Relaxed structures from a DFT study of SiH4 adsorbed on Si-terminated NiSi2(111) precovered with 7.8 CO per nm²

They can include metastable forms and reference structures, such as a clean host or a free molecule. Learned potentials proposed many of the starting structures, and made any amorphous part.

A slab (C9H4Ni36O9Si73), relaxed in rev-vdW-DF2 with the first 54 atoms held:
131
Lattice="11.5344 0 0 -5.7672 9.9891 0 0 0 30" pbc="T T F"
Si 0 2.22 6
Si 3.845 2.22 6
Si 7.69 2.22 6
Si -1.922 5.55 6
Si 1.922 5.55 6
Si 5.767 5.55 6
Si -3.845 8.879 6
Si 0 8.879 6
Si 3.845 8.879 6
Ni 1.922 1.11 6.785
Ni 5.767 1.11 6.785
Ni 9.612 1.11 6.785
Ni 0 4.44 6.785
Ni 3.845 4.44 6.785
Ni 7.69 4.44 6.785
Ni -1.922 7.769 6.785
Ni 1.922 7.769 6.785
Ni 5.767 7.769 6.785
Si 0 0 7.57
Si 3.845 0 7.57
Si 7.69 0 7.57
Si -1.922 3.33 7.57
Si 1.922 3.33 7.57
Si 5.767 3.33 7.57
Si -3.845 6.659 7.57
Si 0 6.659 7.57
Si 3.845 6.659 7.57
Si 1.922 1.11 9.139
Si 5.767 1.11 9.139
Si 9.612 1.11 9.139
Si 0 4.44 9.139
Si 3.845 4.44 9.139
Si 7.69 4.44 9.139
Si -1.922 7.769 9.139
Si 1.922 7.769 9.139
Si 5.767 7.769 9.139
Ni 0 0 9.924
Ni 3.845 0 9.924
Ni 7.69 0 9.924
Ni -1.922 3.33 9.924
Ni 1.922 3.33 9.924
Ni 5.767 3.33 9.924
Ni -3.845 6.659 9.924
Ni 0 6.659 9.924
Ni 3.845 6.659 9.924
Si 0 2.22 10.709
Si 3.845 2.22 10.709
Si 7.69 2.22 10.709
Si -1.922 5.55 10.709
Si 1.922 5.55 10.709
Si 5.767 5.55 10.709
Si -3.845 8.879 10.709
Si 0 8.879 10.709
Si 3.845 8.879 10.709
Si 3.912 0.019 12.293
Si -1.91 3.306 12.261
Si 1.961 3.346 12.296
Si 5.801 3.332 12.281
Si 0.016 6.637 12.276
Si 3.865 6.641 12.292
Si 7.693 6.647 12.283
Si -5.731 9.98 12.281
Si 1.964 9.969 12.271
Ni 0.022 2.222 13.026
Ni 7.715 2.199 13.046
Ni -1.935 5.51 13.019
Ni -3.784 8.894 13.021
Ni 3.895 2.254 13.105
Ni 5.781 5.539 13.124
Ni 1.933 5.561 13.101
Ni 0.062 8.859 13.061
Ni 3.887 8.864 13.058
Si 1.955 1.135 13.794
Si 9.645 1.1 13.811
Si -0.013 4.436 13.82
Si -1.877 7.735 13.754
Si 5.828 7.777 13.838
Si 5.803 1.082 13.878
Si 7.694 4.401 13.91
Si 1.974 7.776 13.92
Si 3.862 4.463 13.966
Si -3.702 8.925 15.332
Si 0.042 2.197 15.384
Si 7.732 2.156 15.411
Si -2.033 5.497 15.392
Si 0.039 8.795 15.449
Si 3.911 8.859 15.441
Si 3.954 2.218 15.482
Si 5.858 5.544 15.516
Si 1.879 5.552 15.465
Ni -1.856 7.681 16.026
Ni 1.99 1.138 16.085
Ni 9.679 1.08 16.11
Ni -0.034 4.394 16.112
Ni 5.908 7.832 16.139
Ni 5.804 0.999 16.207
Ni 7.669 4.33 16.328
Ni 3.82 4.496 16.371
Ni 2.015 7.758 16.362
Si 0.09 0.036 16.84
Si 7.753 0.017 16.93
Si -1.888 3.269 16.881
Si 1.89 3.305 16.854
Si -0.112 6.541 16.911
Si 3.991 6.721 16.89
Si 5.844 3.137 17.001
Si -1.97 9.88 17.034
Si -3.709 7.339 17.324
C 7.697 5.471 18.001
C 1.199 7.222 18.122
C 4.599 4.024 18.156
C -2.948 8.77 18.519
C 4.436 7.125 18.639
C 8.255 0.112 18.7
C 0.093 0.242 18.661
C -1.77 3.074 18.706
C 1.521 3.322 18.656
O 7.612 5.152 19.146
O 4.362 4.228 19.3
O 1.493 7.27 19.269
H 3.885 1.378 19.451
O 4.674 7.374 19.739
O -2.8 8.779 19.704
O 8.567 0.17 19.811
O 0.057 0.35 19.812
O -1.687 2.929 19.849
O 1.344 3.329 19.797
H -0.185 9.687 19.893
H 6.127 2.05 20.058
Si 5.061 1.032 20.304
H 4.671 1.025 21.74

A slab (C9H4Ni36O9Si73), relaxed in rev-vdW-DF2 with the first 54 atoms held:
131
Lattice="11.5344 0 0 -5.7672 9.9891 0 0 0 30" pbc="T T F"
Si 0 2.22 6
Si 3.845 2.22 6
Si 7.69 2.22 6
Si -1.922 5.55 6
Si 1.922 5.55 6
Si 5.767 5.55 6
Si -3.845 8.879 6
Si 0 8.879 6
Si 3.845 8.879 6
Ni 1.922 1.11 6.785
Ni 5.767 1.11 6.785
Ni 9.612 1.11 6.785
Ni 0 4.44 6.785
Ni 3.845 4.44 6.785
Ni 7.69 4.44 6.785
Ni -1.922 7.769 6.785
Ni 1.922 7.769 6.785
Ni 5.767 7.769 6.785
Si 0 0 7.57
Si 3.845 0 7.57
Si 7.69 0 7.57
Si -1.922 3.33 7.57
Si 1.922 3.33 7.57
Si 5.767 3.33 7.57
Si -3.845 6.659 7.57
Si 0 6.659 7.57
Si 3.845 6.659 7.57
Si 1.922 1.11 9.139
Si 5.767 1.11 9.139
Si 9.612 1.11 9.139
Si 0 4.44 9.139
Si 3.845 4.44 9.139
Si 7.69 4.44 9.139
Si -1.922 7.769 9.139
Si 1.922 7.769 9.139
Si 5.767 7.769 9.139
Ni 0 0 9.924
Ni 3.845 0 9.924
Ni 7.69 0 9.924
Ni -1.922 3.33 9.924
Ni 1.922 3.33 9.924
Ni 5.767 3.33 9.924
Ni -3.845 6.659 9.924
Ni 0 6.659 9.924
Ni 3.845 6.659 9.924
Si 0 2.22 10.709
Si 3.845 2.22 10.709
Si 7.69 2.22 10.709
Si -1.922 5.55 10.709
Si 1.922 5.55 10.709
Si 5.767 5.55 10.709
Si -3.845 8.879 10.709
Si 0 8.879 10.709
Si 3.845 8.879 10.709
Si 0.059 0.006 12.286
Si 7.731 0.001 12.278
Si -1.897 3.338 12.288
Si 1.94 3.309 12.286
Si 5.778 3.315 12.272
Si 0.029 6.627 12.287
Si 7.69 6.633 12.276
Si 3.837 6.671 12.288
Si -1.876 9.954 12.271
Ni 3.868 2.186 13.03
Ni 7.71 2.221 13.048
Ni 5.729 5.535 13.04
Ni 0.051 8.852 13.039
Ni 0.014 2.227 13.114
Ni 1.94 5.511 13.133
Ni -1.918 5.563 13.082
Ni -3.784 8.84 13.063
Ni 3.904 8.92 13.057
Si 1.953 1.078 13.825
Si 5.801 1.085 13.805
Si 7.673 4.443 13.804
Si 1.983 7.767 13.809
Si 5.802 7.755 13.817
Si 9.62 1.139 13.901
Si -0.013 4.445 13.935
Si 3.854 4.377 13.886
Si -1.848 7.763 13.899
Si 3.918 2.139 15.392
Si 7.716 2.223 15.427
Si 5.654 5.537 15.386
Si -1.973 5.551 15.447
Si -3.721 8.747 15.418
Si 0.092 8.832 15.42
Si 3.971 8.977 15.409
Si 0.099 2.172 15.456
Si 1.986 5.491 15.492
Ni 1.997 0.988 16.139
Ni 5.843 1.05 16.113
Ni 7.598 4.462 16.1
Ni 2.077 7.77 16.102
Ni 5.827 7.756 16.149
Ni 9.649 1.185 16.357
Ni 3.834 4.321 16.359
Ni -0.03 4.438 16.364
Ni -1.784 7.729 16.381
Si 2.005 3.112 16.949
Si 5.818 3.246 16.907
Si 9.505 3.403 16.904
Si 0.171 6.679 16.895
Si 3.938 6.75 16.934
Si -1.835 9.985 16.928
Si 1.965 9.953 16.894
Si 7.588 6.577 16.965
Si -5.582 9.872 16.974
C 10.466 0.769 18.118
C 0.715 3.878 18.141
C 3.814 5.263 18.134
C -2.575 7.2 18.139
C 0.678 6.971 18.647
C 7.462 0.04 18.706
C 5.945 2.969 18.716
C 9.01 3.684 18.672
C 4.037 0.186 18.754
O 10.277 1.021 19.263
O 0.44 3.974 19.289
O 3.693 4.981 19.279
O -2.256 7.208 19.283
O 8.82 3.929 19.783
H 6.339 6.455 19.811
O 0.93 7.095 19.767
H 4.41 7.93 19.766
H -4.883 8.863 19.819
O 7.307 0.059 19.852
O 4.136 0.297 19.899
O 5.943 2.838 19.866
Si 5.788 7.749 20.314
H 5.752 7.749 21.802

A slab (C9H4Ni36O9Si73), relaxed in rev-vdW-DF2 with the first 54 atoms held:
131
Lattice="11.5344 0 0 -5.7672 9.9891 0 0 0 30" pbc="T T F"
Si 0 2.22 6
Si 3.845 2.22 6
Si 7.69 2.22 6
Si -1.922 5.55 6
Si 1.922 5.55 6
Si 5.767 5.55 6
Si -3.845 8.879 6
Si 0 8.879 6
Si 3.845 8.879 6
Ni 1.922 1.11 6.785
Ni 5.767 1.11 6.785
Ni 9.612 1.11 6.785
Ni 0 4.44 6.785
Ni 3.845 4.44 6.785
Ni 7.69 4.44 6.785
Ni -1.922 7.769 6.785
Ni 1.922 7.769 6.785
Ni 5.767 7.769 6.785
Si 0 0 7.57
Si 3.845 0 7.57
Si 7.69 0 7.57
Si -1.922 3.33 7.57
Si 1.922 3.33 7.57
Si 5.767 3.33 7.57
Si -3.845 6.659 7.57
Si 0 6.659 7.57
Si 3.845 6.659 7.57
Si 1.922 1.11 9.139
Si 5.767 1.11 9.139
Si 9.612 1.11 9.139
Si 0 4.44 9.139
Si 3.845 4.44 9.139
Si 7.69 4.44 9.139
Si -1.922 7.769 9.139
Si 1.922 7.769 9.139
Si 5.767 7.769 9.139
Ni 0 0 9.924
Ni 3.845 0 9.924
Ni 7.69 0 9.924
Ni -1.922 3.33 9.924
Ni 1.922 3.33 9.924
Ni 5.767 3.33 9.924
Ni -3.845 6.659 9.924
Ni 0 6.659 9.924
Ni 3.845 6.659 9.924
Si 0 2.22 10.709
Si 3.845 2.22 10.709
Si 7.69 2.22 10.709
Si -1.922 5.55 10.709
Si 1.922 5.55 10.709
Si 5.767 5.55 10.709
Si -3.845 8.879 10.709
Si 0 8.879 10.709
Si 3.845 8.879 10.709
Si 7.731 0 12.273
Si -1.883 3.342 12.281
Si 1.946 3.298 12.286
Si 5.778 3.314 12.265
Si 0.05 6.626 12.279
Si 7.696 6.636 12.269
Si 3.83 6.661 12.285
Si -5.715 9.986 12.289
Si -1.874 9.952 12.271
Ni 3.878 2.181 13.045
Ni 5.726 5.537 13.035
Ni 0.056 8.849 13.032
Ni 0.012 2.219 13.115
Ni 7.722 2.228 13.05
Ni 1.942 5.49 13.144
Ni -1.89 5.573 13.066
Ni -3.786 8.839 13.058
Ni 3.89 8.906 13.052
Si 7.694 4.46 13.724
Si 1.955 1.079 13.826
Si 5.815 1.08 13.789
Si 1.978 7.748 13.816
Si 5.794 7.754 13.812
Si 9.618 1.122 13.883
Si -0.01 4.434 13.94
Si 3.863 4.372 13.894
Si -1.844 7.764 13.899
Si 3.947 2.134 15.413
Si 7.732 2.282 15.405
Si 5.643 5.526 15.388
Si -1.92 5.552 15.44
Si -3.738 8.752 15.405
Si 0.108 8.827 15.407
Si 3.941 8.952 15.405
Si 0.074 2.164 15.457
Si 1.999 5.44 15.508
Ni 7.633 4.555 15.975
Ni 1.992 0.992 16.129
Ni 5.879 1.051 16.079
Ni 2.058 7.713 16.108
Ni 5.795 7.767 16.136
Ni 9.629 1.158 16.306
Ni 3.882 4.28 16.374
Ni -0.055 4.398 16.378
Ni -1.776 7.76 16.36
Si 3.95 0.021 16.906
Si 2.005 3.115 16.936
Si 5.931 3.252 16.932
Si 9.418 3.394 16.945
Si 0.145 6.649 16.891
Si 7.586 6.611 16.917
Si 1.964 9.925 16.859
Si 3.936 6.725 16.962
Si -5.598 9.883 16.973
C 10.424 0.794 18.096
C 0.667 3.843 18.137
C 3.885 5.181 18.14
C -2.624 7.276 18.117
C 8.421 3.679 18.638
C 4.114 0.304 18.724
C 6.838 3.231 18.697
C 0.538 6.888 18.681
C 1.723 9.893 18.68
O 10.218 1.056 19.232
O 0.415 3.9 19.289
O 3.803 4.898 19.284
O -2.362 7.381 19.267
O 8.877 4.26 19.587
H 6.342 6.483 19.739
O 6.329 3.029 19.764
O 0.749 7.006 19.806
H 4.36 7.885 19.757
H -4.977 8.901 19.843
O 1.571 9.865 19.823
O 4.255 0.459 19.856
Si 5.746 7.731 20.3
H 5.711 7.674 21.785

A slab (C9H4Ni36O9Si73), relaxed in rev-vdW-DF2 with the first 54 atoms held:
131
Lattice="11.5344 0 0 -5.7672 9.9891 0 0 0 30" pbc="T T F"
Si 0 2.22 6
Si 3.845 2.22 6
Si 7.69 2.22 6
Si -1.922 5.55 6
Si 1.922 5.55 6
Si 5.767 5.55 6
Si -3.845 8.879 6
Si 0 8.879 6
Si 3.845 8.879 6
Ni 1.922 1.11 6.785
Ni 5.767 1.11 6.785
Ni 9.612 1.11 6.785
Ni 0 4.44 6.785
Ni 3.845 4.44 6.785
Ni 7.69 4.44 6.785
Ni -1.922 7.769 6.785
Ni 1.922 7.769 6.785
Ni 5.767 7.769 6.785
Si 0 0 7.57
Si 3.845 0 7.57
Si 7.69 0 7.57
Si -1.922 3.33 7.57
Si 1.922 3.33 7.57
Si 5.767 3.33 7.57
Si -3.845 6.659 7.57
Si 0 6.659 7.57
Si 3.845 6.659 7.57
Si 1.922 1.11 9.139
Si 5.767 1.11 9.139
Si 9.612 1.11 9.139
Si 0 4.44 9.139
Si 3.845 4.44 9.139
Si 7.69 4.44 9.139
Si -1.922 7.769 9.139
Si 1.922 7.769 9.139
Si 5.767 7.769 9.139
Ni 0 0 9.924
Ni 3.845 0 9.924
Ni 7.69 0 9.924
Ni -1.922 3.33 9.924
Ni 1.922 3.33 9.924
Ni 5.767 3.33 9.924
Ni -3.845 6.659 9.924
Ni 0 6.659 9.924
Ni 3.845 6.659 9.924
Si 0 2.22 10.709
Si 3.845 2.22 10.709
Si 7.69 2.22 10.709
Si -1.922 5.55 10.709
Si 1.922 5.55 10.709
Si 5.767 5.55 10.709
Si -3.845 8.879 10.709
Si 0 8.879 10.709
Si 3.845 8.879 10.709
Si 0.027 0.012 12.275
Si -1.89 3.274 12.279
Si 1.928 3.326 12.289
Si 5.78 3.298 12.282
Si -3.807 6.618 12.272
Si 0.015 6.613 12.282
Si 3.89 6.655 12.29
Si -1.915 9.978 12.267
Si 1.944 9.968 12.275
Ni 7.703 2.188 13.036
Ni 1.963 5.556 13.04
Ni 0.003 8.847 13.039
Ni -3.835 8.856 13.009
Ni 3.836 2.199 13.082
Ni -1.897 5.466 13.104
Ni 5.814 5.512 13.053
Ni 3.881 8.894 13.057
Ni 0.035 2.206 13.189
Si -1.918 7.719 13.735
Si 5.777 1.08 13.792
Si 3.872 4.428 13.838
Si 5.786 7.746 13.817
Si 1.953 7.779 13.794
Si 1.947 1.058 13.907
Si 9.62 1.106 13.918
Si 0.063 4.44 13.924
Si 7.705 4.377 13.904
Si -3.782 8.87 15.348
Si 7.671 2.136 15.42
Si 3.827 2.209 15.437
Si 5.86 5.537 15.416
Si 1.959 5.612 15.411
Si -0.04 8.805 15.379
Si 3.917 8.899 15.425
Si 0.068 2.196 15.543
Si -1.926 5.417 15.466
Ni -1.965 7.626 16.002
Ni 5.731 1.039 16.074
Ni 3.906 4.468 16.142
Ni 5.794 7.739 16.136
Ni 1.966 7.821 16.083
Ni 2.013 1.024 16.381
Ni 9.63 1.09 16.366
Ni 7.653 4.313 16.365
Ni 0.107 4.498 16.369
Si 5.701 3.227 16.899
Si 9.593 3.284 16.934
Si 2.053 3.424 16.922
Si -3.842 6.736 16.933
Si 3.883 6.667 16.877
Si 0.016 6.795 16.933
Si -1.812 9.777 16.937
Si 1.873 9.96 16.875
Si -5.625 9.83 16.962
C 7.654 5.257 18.149
C 10.428 0.621 18.166
C 2.061 1.939 18.15
C -0.666 4.054 18.16
C 7.409 0.033 18.705
C 5.502 2.861 18.702
C 3.477 6.89 18.662
C -0.394 7.61 18.688
C -1.252 9.054 18.683
H -4.404 8.886 19.195
O 10.223 0.828 19.313
O 2.062 1.67 19.299
O -0.393 4.151 19.303
O 7.629 4.955 19.292
O 5.449 2.595 19.821
O 3.164 6.985 19.768
O -0.132 7.14 19.76
O -1.527 9.522 19.755
O 7.351 0.144 19.851
Si -4.448 8.366 20.604
H -3.303 7.437 20.799
H 5.805 7.616 20.754
H -4.399 9.507 21.553

A slab (C9Ni36O9Si72), relaxed in rev-vdW-DF2 with the first 54 atoms held:
126
Lattice="11.5344 0 0 -5.7672 9.9891 0 0 0 30" pbc="T T F"
Si 0 2.22 6
Si 3.845 2.22 6
Si 7.69 2.22 6
Si -1.922 5.55 6
Si 1.922 5.55 6
Si 5.767 5.55 6
Si -3.845 8.879 6
Si 0 8.879 6
Si 3.845 8.879 6
Ni 1.922 1.11 6.785
Ni 5.767 1.11 6.785
Ni 9.612 1.11 6.785
Ni 0 4.44 6.785
Ni 3.845 4.44 6.785
Ni 7.69 4.44 6.785
Ni -1.922 7.769 6.785
Ni 1.922 7.769 6.785
Ni 5.767 7.769 6.785
Si 0 0 7.57
Si 3.845 0 7.57
Si 7.69 0 7.57
Si -1.922 3.33 7.57
Si 1.922 3.33 7.57
Si 5.767 3.33 7.57
Si -3.845 6.659 7.57
Si 0 6.659 7.57
Si 3.845 6.659 7.57
Si 1.922 1.11 9.139
Si 5.767 1.11 9.139
Si 9.612 1.11 9.139
Si 0 4.44 9.139
Si 3.845 4.44 9.139
Si 7.69 4.44 9.139
Si -1.922 7.769 9.139
Si 1.922 7.769 9.139
Si 5.767 7.769 9.139
Ni 0 0 9.924
Ni 3.845 0 9.924
Ni 7.69 0 9.924
Ni -1.922 3.33 9.924
Ni 1.922 3.33 9.924
Ni 5.767 3.33 9.924
Ni -3.845 6.659 9.924
Ni 0 6.659 9.924
Ni 3.845 6.659 9.924
Si 0 2.22 10.709
Si 3.845 2.22 10.709
Si 7.69 2.22 10.709
Si -1.922 5.55 10.709
Si 1.922 5.55 10.709
Si 5.767 5.55 10.709
Si -3.845 8.879 10.709
Si 0 8.879 10.709
Si 3.845 8.879 10.709
Si 3.91 0.015 12.294
Si 1.955 3.346 12.295
Si 5.797 3.33 12.282
Si 9.623 3.306 12.261
Si 0.018 6.637 12.275
Si 3.866 6.638 12.291
Si 7.691 6.644 12.284
Si -5.731 9.978 12.28
Si 1.967 9.966 12.272
Ni 0.016 2.219 13.028
Ni 7.713 2.198 13.045
Ni -1.933 5.511 13.017
Ni -3.786 8.888 13.022
Ni 3.886 2.252 13.099
Ni 5.779 5.535 13.131
Ni 1.934 5.56 13.103
Ni 0.065 8.857 13.062
Ni 3.89 8.86 13.057
Si 1.948 1.129 13.792
Si 9.641 1.094 13.812
Si -0.013 4.435 13.822
Si -1.876 7.734 13.755
Si 5.828 7.771 13.845
Si 5.798 1.083 13.862
Si 7.697 4.402 13.908
Si 1.979 7.774 13.926
Si 3.858 4.459 13.969
Si -3.7 8.911 15.334
Si 0.035 2.193 15.386
Si 7.734 2.155 15.407
Si -2.028 5.5 15.391
Si 0.052 8.794 15.449
Si 3.928 8.85 15.443
Si 3.94 2.21 15.471
Si 5.855 5.535 15.525
Si 1.884 5.551 15.469
Ni -1.845 7.684 16.027
Ni 1.978 1.125 16.083
Ni 9.672 1.075 16.112
Ni -0.032 4.392 16.113
Ni 5.916 7.818 16.149
Ni 5.8 1.002 16.183
Ni 7.677 4.334 16.325
Ni 3.815 4.475 16.379
Ni 2.03 7.759 16.377
Si 0.086 0.027 16.848
Si 7.749 0.02 16.919
Si -1.884 3.267 16.878
Si 1.882 3.294 16.854
Si -0.104 6.538 16.912
Si 3.999 6.702 16.907
Si 5.845 3.14 16.966
Si -1.958 9.887 17.011
Si -3.689 7.353 17.346
C 7.698 5.474 18.003
C 1.197 7.232 18.129
C 4.599 3.944 18.168
C -2.908 8.806 18.534
C -0.014 0.188 18.67
C 8.019 0.201 18.733
C 9.763 3.061 18.701
C 1.506 3.26 18.656
C 4.435 7.053 18.668
O 7.592 5.146 19.143
O 4.341 4.073 19.317
O 1.47 7.301 19.281
O -2.726 8.832 19.71
O -0.108 0.263 19.821
O 9.832 2.923 19.846
O 1.328 3.239 19.796
O 4.655 7.278 19.777
O 8.213 0.308 19.865
